First-principles data

* Sc4PTe4 (I4/m): DFT (r2SCAN) V/N 27 Å3/atom
* Ca2Ge3O8 (C2/m): DFT (PBEsol) (remark: doubtful) harmonic mean of the directional hole effective masses 2.415 mₑ
* Au2HgSiS3Se (Cm): DFT (PBEsol) (remark: without LO-TO splitting) highest optical phonon frequency at Γ 494 cm⁻¹
* ZrRuFeSn (P-43m): DFT (PBEsol) V/N 16 Å3/atom
* PbB2HfO6 (R-3): DFT (LDA) harmonic mean of the directional hole effective masses 1.774 mₑ
* Ru4NiPt3Al8 (I4/mmm): r²SCAN-L (remark: doubtful: it includes the strain energy of another functional's geometry) heat of formation -0.9 eV per atom
* HfMoZr4N6 (Pm), +2.4% uniaxial strain parallel to [001]: optB88-vdW density of states N(E) averaged over approximately EF ± 0.4 eV 0.334 states/eV per atom
* Ba2SiO4 (P21/m), (100) biaxial strain, ε = -3.6%: DFT (r2SCAN) (remark: doubtful: two programs disagree under PBEsol) harmonic mean of the directional hole effective masses 6.460 mₑ, E_strain 13.83 meV per atom
* Fe5In2Si (Fmmm): PET-OMat-S (machine-learned potential) (remark: not the ground state) Debye temperature from elastic constants 329.2 K
* Sr3NiO (Pm-3m): DFT (PBEsol) heat of formation -0.9 eV per atom
* CsOsBr6 (R-3m), 1 GPa: BLYP magnetic moment per atom 0.4 μB per atom
* Ga2Al2N3P (Cm): DFT (r2SCAN) heat of formation -0.8 eV per atom
* Cu4LiAl (C2/m), +2% uniaxial strain parallel to [001]: DFT (PBEsol) V/N 12 Å3/atom
* PbTiGeO5 (C2/c), 8 GPa: DFT (PBEsol) absorption edge at α = 10 μm⁻¹ 2.676 eV, reflectance (589 nm) 22.79 %, refractive index at a wavelength of 589 nm 2.826, extinction coefficient κ (λ = 589 nm) 0.028, refractive index at a wavelength of 193 nm 2.170, extinction coefficient κ (λ = 193 nm) 1.143
* MgTi2Pt4Zn (R-3m): DFT (r2SCAN) density of states N(E) averaged over approximately EF ± 0.2 eV 0.637 states/eV per atom
* Ba4Hg2AsP3 (P1), Cm-type order, 44% pairs of dissimilar atoms: hybrid DFT (HSE06) computed band gap 0.8 eV
* tetragonal Mo2N: DFT (r2SCAN) density of states N(E) averaged over approximately EF ± 0.2 eV 0.657 states/eV per atom
* FeCo2PtN (P4/mmm), at 6 GPa: DFT (PBEsol) density of states N(E) averaged over approximately EF ± 0.2 eV 0.853 states/eV per atom, spin polarization near EF -54.53 %, largest atomic spin magnetic moment 2.533 Bohr magnetons, spin-orbit-induced magnetic anisotropy energy (positive for an easy axis) -0.040 meV per atom, MAE per unit volume (positive for easy-axis anisotropy) -0.619 MJ/m³, orbital part of the moment on the most strongly magnetic element 0.033 Bohr magnetons
* Ni3PtAu2Cu9 (Cm): vdW-DF-C09 (remark: doubtful: the smearing may have much effect on the result) spin polarization near EF -6.17 %, largest atomic spin magnetic moment 0.083 Bohr magnetons
* Hf2NiCu3AlGa (P3m1), (0001) biaxial strain, ε = +0.75%: OFR2 computed band gap 0.0 eV
* WCo4Al3 (I4/mmm): TM V/N 12 Å3/atom
* ZrCo3Ge4 (Pm): vdW-DF2 density of states N(E) averaged over approximately EF ± 0.2 eV 0.638 states/eV per atom
* RhNi4 (I4/mmm): LDA+SOC density of states N(E) averaged over approximately EF ± 0.2 eV 1.829 states/eV per atom, largest atomic spin magnetic moment 0.612 Bohr magnetons, maximum on-site orbital magnetic moment (absolute value) 0.053 Bohr magnetons
* C6H16B2Cl4N2 (P-1), under biaxial strain of +4.5% in the (001) plane, other dimensions fixed: r²SCAN+D3(BJ) E_strain 2.645 meV per atom, average in-plane stress (tensile positive) 0.760 GPa
* CsGaCdCl6 (P312): DFT (r2SCAN) (remark: doubtful) harmonic mean of the directional hole effective masses 3.205 mₑ
* YLa2O4Cl (P4/mmm): DFT (PBEsol) (remark: without LO-TO splitting) highest optical phonon frequency at Γ 552 cm⁻¹
* Ba2MnB2O6 (C2/m), ↑↓↑↓ spin stacking of (110) planes: DFT (r2SCAN) V/N 13 Å3/atom
* MnFe3Co3Pt (Pmm2), under biaxial strain of +2.4% in the (010) plane, other dimensions fixed: DFT (r2SCAN) magnetic moment per atom 2.3 μB per atom
* Nb7W (I4/mmm): HSEsol density of states N(E) averaged over approximately EF ± 0.2 eV 0.978 states/eV per atom
* Pd3Ni5 (Cmmm): PBEsol+DMFT long-time d-shell moment in the paramagnet (maximum over sites) 0.522 Bohr magnetons, largest instantaneous d-shell moment m_inst 1.051 Bohr magnetons, quasiparticle mass renormalisation 2.721
* CoNi (Pmma): MACE-MPA-0 (machine-learned potential) V/N 11 Å3/atom
* C7H9NO6S (P-1), 1.5 GPa: SevenNet-l3i5+D3(BJ) (machine-learned potential) lowest zone-center optical phonon frequency (negative if imaginary) 57.73 cm⁻¹